Simulation summary

Task: estimate the ωB97X-D3(BJ) result for an intermediate of the gas-phase ligand exchange Pt(MeCp)(CH3)3 + AlCl3 → Pt(CH3)3Cl + Al(MeCp)Cl2 (on the singlet surface, new bonds made with the old ones still present).
Answer: aluminum–carbon distance for the bond that the reaction forms 1.99 Å and Mayer bond order (MBO) of the Al–C bond created during the reaction 1.04